| Crystal | Symmetry | Case | Method | Remark | Result |
|---|---|---|---|---|---|
| La4Pd2Sn5 | C2/m | (110) surface, 8.6 Å film | SOGGA | - | density of states within about 0.2 eV of the Fermi level 0.701 states/eV per atom |
| Co11Cu3 | P-6m2 | - | EAM (force field) | - | shear modulus (Hill average) 64.31 GPa; Young's modulus (Hill average) 170.9 GPa; elastic constant C11 252.4 GPa; elastic constant C12 141.6 GPa; elastic constant C13 99.26 GPa; elastic constant C33 315.1 GPa |
| LaAgZn₂(110) surface | No. 225 | 4.8 Å thick | r2SCAN | - | work function 3.21 eV |
| VMo3 | Fm-3m | (110) surface, 8.7 Å film | r2SCAN | doubtful | density of states within about 0.2 eV of the Fermi level 0.728 states/eV per atom |
| ZrCoSi(100) surface | No. 129 | 5.6 Å thick | PBEsol+DMFT | - | largest lasting moment of a d shell in the paramagnet 0.181 μB; largest instantaneous moment of a d shell 1.406 μB; mass enhancement of the quasiparticles 1.163 |
| Ta₄NbC₄ | No. 87 | - | PBEsol | - | formation energy -0.70 eV per atom |
| Pd2NiAu | R-3m | (11-20) surface, 6.9 Å film | AM05 | - | computed band gap 0.00 eV |
| Y₄Ga₃Al | No. 25 | neutral yttrium antisite on the gallium site (Y(Ga)) (site 3 of 3), simulation box of 32 atoms | PBEsol | - | density of states within about 0.4 eV of the Fermi level 0.875 states/eV per atom |